Computed values

- manganese gallium chloride (MnGa2Cl8) (space group Pc): r2SCAN+U+rVV10 formation energy per atom -1.40 eV/atom
- chromatite (calcium chromate(VI)): DFT (r2SCAN) formation energy per atom -2.53 eV/atom; vs experiment: formation enthalpy = -1379 kJ/mol (tetragonal)